Task: estimate the r2SCAN with HSE06 band edges result for NiSi on GaSb(110) (remark: this method failed a lab check: a barrier's change between two contacts on one III–V crystal; this method failed a lab check: a barrier's change between two nitrides or other such compounds on Si or Ge).
Answer: electron barrier 0.292 eV and hole barrier 0.245 eV

Q: What does r2SCAN+rVV10 with HSE06 band edges give for 1L-arsenene on a NiSi2(110) electrode (remark: this method failed a lab check: a barrier's change between two contacts, against spectra)?
A: The electron barrier is 0.675 eV and the hole barrier is 1.43 eV.

Task: estimate the r2SCAN with hybrid band edges result for an a-Al0.8B0.2O0.91N0.39/GaN gate stack (remark: a learned potential made the glass; this method failed a lab check: barrier for electrons).
Answer: electron barrier 2.65 eV

Task: estimate the r2SCAN with HSE06 band edges result for the FeGe/SiGe(001) interface.
Answer: electron barrier 0.661 eV and hole barrier 0.374 eV

Q: What does r2SCAN+rVV10 with HSE06 band edges give for monolayer PdSe2 on Ru(10-11) (remark: the sheet didn't stay whole; this method failed a lab check: a barrier's change between two contacts, against spectra)?
A: The electron barrier is 1.35 eV and the hole barrier is 0.895 eV.

Task: estimate the r2SCAN+rVV10 with HSE06 band edges result for ThN(100) on top of InGaAs2(001) [zincblende (100)] (remark: this method failed a lab check: a barrier's change between two metals on one substrate).
Answer: electron barrier -0.0284 eV and hole barrier 0.587 eV

Q: What does r2SCAN+rVV10 with HSE06 band edges give for RuAl(110) on top of InGaAs2(100) [zincblende (110)] (remark: this method failed a lab check: a barrier's change between two metals on one substrate)?
A: The electron barrier is -0.0712 eV and the hole barrier is 0.630 eV.

Q: What does r2SCAN+rVV10 with HSE06 band edges give for P4/mmm FePt(101) on R-3c LaAlO3(0001), fit 2 (remark: this method failed a lab check: a barrier's change between two metals on one substrate)?
A: The electron barrier is 1.18 eV and the hole barrier is 4.06 eV.

Task: estimate the r2SCAN+rVV10 with HSE06 band edges result for Re(0001) on top of Ho2O2Se(0001) (remark: this method failed a lab check: a barrier's change between two metals on one substrate; 4f levels left out).
Answer: electron barrier 1.44 eV and hole barrier 1.52 eV

Task: estimate the r2SCAN+rVV10 with HSE06 band edges result for TiN(100) on top of KHoS2(10-14) (remark: this method failed a lab check: a barrier's change between two metals on one substrate; 4f levels left out).
Answer: electron barrier 0.494 eV and hole barrier 2.69 eV

Task: estimate the r2SCAN+rVV10 with HSE06 band edges result for Pb(110) on top of CuBr(110) (remark: this method failed a lab check: a barrier's change between two metals on one substrate).
Answer: electron barrier 1.27 eV and hole barrier 0.920 eV

In the lab, Ca on Si shows a Schottky barrier for electrons of 0.4 eV (n-type Si, polycrystalline metal, I-V).
Q: What does r2SCAN with HSE06 band edges give for Ca on Si(111)?
A: The electron barrier is 0.485 eV and the hole barrier is 0.634 eV.

Task: estimate the r2SCAN+rVV10 with HSE06 band edges result for Pt(111) on top of monoclinic HfZrO4(10-2) [ferroelectric hafnia (210)] (remark: this method failed a lab check: a barrier's change between two metals on one substrate).
Answer: electron barrier 3.14 eV and hole barrier 2.58 eV

Task: estimate the r2SCAN+rVV10 with HSE06 band edges result for ScSb(100) on top of Ca4P2O(001) (remark: this method failed a lab check: a barrier's change between two metals on one substrate).
Answer: electron barrier 1.24 eV and hole barrier 0.796 eV

Q: What does r2SCAN+rVV10 with HSE06 band edges give for Zr(10-11) on top of In4Sn3O12(01-1) (remark: this method failed a lab check: a barrier's change between two metals on one substrate)?
A: The electron barrier is -0.272 eV and the hole barrier is 3.05 eV.

Q: What does r2SCAN+rVV10 with HSE06 band edges give for ErMg(100) on top of BaSiN2(010) (remark: this method failed a lab check: a barrier's change between two metals on one substrate; 4f levels left out)?
A: The electron barrier is 1.43 eV and the hole barrier is 2.71 eV.

Q: What does r2SCAN+rVV10 with HSE06 band edges give for Ba3SnO(100) on top of Sb2Se3(100), coincidence cell 3 (remark: this method failed a lab check: a barrier's change between two metals on one substrate)?
A: The electron barrier is 0.623 eV and the hole barrier is 0.718 eV.

Q: What does r2SCAN+rVV10 with HSE06 band edges give for Im-3m Na(111) on R-3m RbTmO2(0001) (remark: this method failed a lab check: a barrier's change between two metals on one substrate; 4f levels left out)?
A: The electron barrier is 4.36 eV and the hole barrier is 0.761 eV.

Q: What does r2SCAN+rVV10 with HSE06 band edges give for YSi(010) on top of AlTaO4(001) (remark: this method failed a lab check: a barrier's change between two metals on one substrate)?
A: The electron barrier is 0.236 eV and the hole barrier is 4.75 eV.

Task: estimate the r2SCAN+rVV10 with HSE06 band edges result for Fm-3m Pd(100) on P4mm BaTiO3(100) (remark: this method failed a lab check: a barrier's change between two metals on one substrate).
Answer: electron barrier 0.489 eV and hole barrier 2.80 eV

Q: What does r2SCAN+rVV10 with HSE06 band edges give for MoN(10-10) on top of PrSF(001) (remark: this method failed a lab check: a barrier's change between two metals on one substrate; 4f levels left out)?
A: The electron barrier is 0.204 eV and the hole barrier is 1.87 eV.

Task: estimate the r2SCAN+rVV10 with HSE06 band edges result for Ti2AlN(0001) on top of ZnSiAs2(110) (remark: this method failed a lab check: a barrier's change between two metals on one substrate).
Answer: electron barrier 0.772 eV and hole barrier 0.922 eV

Task: estimate the r2SCAN+rVV10 with HSE06 band edges result for Ag(111) on top of Bi2Se3O10(110) (remark: this method failed a lab check: a barrier's change between two metals on one substrate).
Answer: electron barrier 1.20 eV and hole barrier 3.49 eV

Task: estimate the r2SCAN with HSE06 band edges result for the Sb/Ga2AsSb(110) interface (remark: this method failed a lab check: a barrier's change between two contacts on one III–V crystal; this method failed a lab check: a barrier's change between two nitrides or other such compounds on Si or Ge).
Answer: electron barrier 0.175 eV and hole barrier 0.236 eV

Task: estimate the r2SCAN+rVV10 with HSE06 band edges result for Os(0001) on top of CdO(100), coincidence cell 2 (remark: this method failed a lab check: a barrier's change between two metals on one substrate).
Answer: electron barrier -0.986 eV and hole barrier 1.86 eV

Task: estimate the r2SCAN+rVV10 with HSE06 band edges result for R32 Ni3S2(10-11) on Pnma ThS2(100) (remark: this method failed a lab check: a barrier's change between two metals on one substrate).
Answer: electron barrier -0.0419 eV and hole barrier 1.69 eV

Q: What does r2SCAN+rVV10 with HSE06 band edges give for Au(110) on top of RbLuS2(10-14), coincidence cell 2 (remark: this method failed a lab check: a barrier's change between two metals on one substrate)?
A: The electron barrier is 1.17 eV and the hole barrier is 2.07 eV.

Q: What does r2SCAN with HSE06 band edges give for the CoSi2/GaAs(110) interface (remark: this method failed a lab check: a barrier's change between two contacts on one III–V crystal; this method failed a lab check: a barrier's change between two nitrides or other such compounds on Si or Ge)?
A: The electron barrier is 0.626 eV and the hole barrier is 0.599 eV.

Q: What does r2SCAN+rVV10 with HSE06 band edges give for Cr3Si(100) on top of AlInAs2(100) [zincblende (110)] (remark: this method failed a lab check: a barrier's change between two metals on one substrate)?
A: The electron barrier is 0.660 eV and the hole barrier is 0.738 eV.

Task: estimate the r2SCAN with HSE06 band edges result for the LaSi2/Cd2SeTe(001) interface (remark: this method failed a lab check: a barrier's change between two contacts on one III–V crystal; this method failed a lab check: a barrier's change between two nitrides or other such compounds on Si or Ge).
Answer: electron barrier -0.453 eV and hole barrier 1.55 eV

Experimentally, Cu on GaN has a Schottky barrier for electrons of 1.15 eV (film, 5e+17 carriers per cm³, 298 K, n-type, I-V).
Task: estimate the r2SCAN+rVV10 with HSE06 band edges result for Cu(110) on top of cubic GaN(110) (remark: this method failed a lab check: a barrier's change between two metals on one substrate).
Answer: electron barrier 1.08 eV and hole barrier 1.92 eV

When Au on InSb is measured, the Schottky barrier for electrons is 0.17 eV and the Schottky barrier for holes is 0 eV (interface Fermi level relative to valence band maximum).
Task: estimate the r2SCAN+rVV10 with HSE06 band edges result for Fm-3m Au(100) on F-43m InSb(100) (remark: this method failed a lab check: a barrier's change between two metals on one substrate).
Answer: electron barrier 0.0173 eV and hole barrier 0.0715 eV